Task: estimate the r2SCAN+rVV10 result for SnSiO4 in P2/c.
Answer: cell volume per atom 9.6 A^3/atom

Task: estimate the GGA-PBEsol result for monoclinic Br₂HfI₄In₂ in C2/m, no. 12.
Answer: cell volume per atom 35.6 A^3/atom

Q: What does SevenNet-l3i5 (machine-learned potential) give for ZrAuGa in F-43m?
A: The cell volume per atom is 21.2 A^3/atom.

Q: What does GGA-PBEsol give for Ta2ZrMoP4 in Pmm2?
A: The cell volume per atom is 15.7 A^3/atom.

Task: estimate the mBEEF result for cubic K₂NaP in F4̄3m, no. 216.
Answer: cell volume per atom 27.2 A^3/atom

Q: What does mBEEF give for K2GaAlO4 in I-4?
A: The cell volume per atom is 15.0 A^3/atom.

Task: estimate the GFN1-xTB (tight binding) result for trigonal As₅In₆N in P31m, no. 157 (+0.5% biaxial strain in the (10-10) plane).
Answer: cell volume per atom 25.6 A^3/atom

Task: estimate the r²SCAN result for orthorhombic CdCu₂S₂Se₂Ti in Fmm2, no. 42.
Answer: cell volume per atom 21.6 A^3/atom

Q: What does r²SCAN give for monoclinic As₂Cd₂PSbSi₂ in C2, no. 5?
A: The cell volume per atom is 24.7 A^3/atom.

Task: estimate the HSE06 result for tetragonal GaRhV in I4mm, no. 107.
Answer: cell volume per atom 13.5 A^3/atom

Q: What does LDA give for YScO2H2 in P-4m2?
A: The cell volume per atom is 10.5 A^3/atom.

Task: estimate the MS1 result for hexagonal SiSn in P6₃mc, no. 186.
Answer: cell volume per atom 27.4 A^3/atom

Q: What does r²SCAN give for tetragonal Al₂FeRh₃ in P4/mmm, no. 123 (-3% uniaxial strain along [100])?
A: The cell volume per atom is 13.1 A^3/atom.

Task: estimate the GGA-PBEsol result for CaAgZnSi2 in I-4m2.
Answer: cell volume per atom 17.9 A^3/atom

Task: estimate the r2SCANh result for rhombohedral As₃Ga₃InP in R3m, no. 160 (+3% uniaxial strain along [1-100]).
Answer: cell volume per atom 23.7 A^3/atom

Q: What does WC give for orthorhombic Ga₂Ru in Fddd, no. 70 (+1.5% biaxial strain in the (001) plane)?
A: The cell volume per atom is 14.4 A^3/atom.